Calculated properties

TlZn2AuTe4 (I-42m), (102) surface / r²SCAN / surface energy 0.24 J/m2